Q: What does r2SCAN give for zirconium palladium aluminum antimonide (Zr<sub>2</sub>Pd<sub>2</sub>AlSb) (I-42d)?
A: The average LO phonon energy is 27 meV.

Task: estimate the r²SCAN+rVV10 and r²SCAN result for InCl (indium(I) chloride) (Cmcm).
Answer: average LO phonon energy 21 meV